DFT results

At the r²SCAN with HSE06 band edges level, W on BAs(001) (remark: this method failed a lab check: a barrier's change between two contacts on one III–V crystal; this method failed a lab check: a barrier's change between two nitrides or other such compounds on Si or Ge) shows an n-SBH of 1.24 eV and a p-SBH of 0.52 eV.

At the r²SCAN+rVV10 level, a CoGe2 (201) (Cmce)/Cs2O (10-14) (R-3m) stack shows a closest atomic contact across the interface of 1.78 angstrom and an interface dipole potential of 3.27 eV.

According to DFT (r2SCAN), Si (100) with a Nb5Si3 overlayer, with Cl segregated at the interface has an interfacial energy of 1.30 J/m².

At the r²SCAN with HSE06's opening level, a-SiO2/largely crystalline HfO2 with a dipole layer of mixed oxide, 75% Tl plus 25% La (remark: a learned potential made the glass) shows a calculated slab bandgap of 3.802 eV.